DFT results

* AlN in Fm-3m, uniaxially strained by -2% along [110]: DFT-PBEsol (remark: doubtful) electron band mass 0.40 m₀
* Ba3PbW2O6F8 in P1, on the lattice of Ba3CaW2O6F8: DFT-PBEsol (remark: doubtful) electron band mass 2.47 m₀
* ordered Al0.5Ga0.5Se in Cm: rVV10 electron band mass 0.12 m₀
* CaF2 in Fm-3m, -1.5% biaxial strain in the (110) plane: DFT-r2SCAN electron band mass 0.56 m₀
* antifluorite Mg2C, under biaxial strain of -1.5% in the (001) plane: PBEsol+D3(BJ) electron band mass 0.25 m₀
* GaSc2F9 in P-3m1: DFT-PBEsol (remark: doubtful) electron band mass 3.93 m₀
* PbSrK2I6 in Fm-3m: DFT-HSE06 electron band mass 0.33 m₀
* C6H12N2Te4 in P-1: PBEsol+D3(BJ) electron band mass 1.17 m₀
* TaY3Se7 in Cmcm: DFT-r2SCAN (remark: doubtful) electron band mass 0.49 m₀
* C14H12N2O4 in P-1: DFT (LDA) (remark: doubtful) electron band mass 2.99 m₀
* NbBiO4 in Cmc2_1, [010] axis strained by +2%, remaining dimensions unchanged: DFT-PBEsol electron band mass 0.84 m₀
* N in Immm: HSE06+D3(BJ) electron band mass 1.82 m₀
* defect chalcopyrite Al2CdSe4: GLLB-SC electron band mass 0.22 m₀
* SnK2MgS4 in P-42m, constrained to the MgAg2SnS4 lattice: OFR2 electron band mass 0.34 m₀
* α-AgGaO2 in R-3m, +0.8% uniaxial strain along [0001]: WC electron band mass 0.30 m₀
* MgSr3Ba4Ge4 in Pm: DFT-r2SCAN electron band mass 0.21 m₀
* AlScAgLiS4 in I-4: DFT-r2SCAN electron band mass 0.94 m₀
* Bi2Sr3O4Te2 in R-3m: DFT (LDA) electron band mass 0.47 m₀
* C10H6S2 in P-1, pressurized to 1.5 GPa: DFT-r2SCAN electron band mass 1.36 m₀
* C2N2O in Cmce: rVV10 electron band mass 0.97 m₀
* ordered In0.2Al0.8P0.2Sb0.8 in I-4, pressurized to 1 GPa: BLYP+D3 electron band mass 0.08 m₀
* C9H5N in P-1, pressurized to 1 GPa: r2SCAN+rVV10 (remark: doubtful) electron band mass 2.35 m₀
* NiN4H6O4 in C2/m: r2SCAN+rVV10 electron band mass 2.77 m₀
* TlMgSbBr6 in P-31c: SCAN+rVV10 (remark: doubtful) electron band mass 0.73 m₀
* zircon-type ScPO4 in I4_1/amd, [100] axis strained by +2.4%, remaining dimensions unchanged: mBJ electron band mass 6.51 m₀
* dry ice (CO2), pressurized to 0.5 GPa: HSE06+D3 electron band mass 0.70 m₀
* AlAgGeO4 in C2: DFT-PBEsol electron band mass 0.39 m₀
* ordered AlP0.2Sb0.8 in R3m, under biaxial strain of +1% in the (0001) plane: DFT-PBEsol (remark: doubtful: the gap is so narrow that the bands may be inverted) electron band mass 0.12 m₀
* ZnCd5MgTe7 in R3m, [11-20] axis strained by +2%, remaining dimensions unchanged: DFT-PBEsol electron band mass 0.07 m₀
* BiScCaRaO6 in F-43m: DFT-PBEsol (remark: doubtful) electron band mass 0.52 m₀
* C8H2Cl4O4 in C2/m, pressurized to 4.5 GPa: BEEF-vdW electron band mass 2.38 m₀
* ordered Zn0.25Cd0.5Hg0.25S in I-42m: DFT-PBEsol electron band mass 0.09 m₀